{"compound": "missing As atom near the Al2O3/GaAs(001) interface, As-terminated on the GaAs side", "system": "6.5 Å into the GaAs from interface 1, the upper As-terminated (001) face of GaAs against Al2O3, at a site bonded to 4 Ga", "method": "TASK", "remark": "one site in one model; the defect moves or rebonds away from this site; not converged with the cell's size; the same calculation in HSE06 missed its lab check", "Et − Ev (-1/-3), GaAs [eV]": 0.58}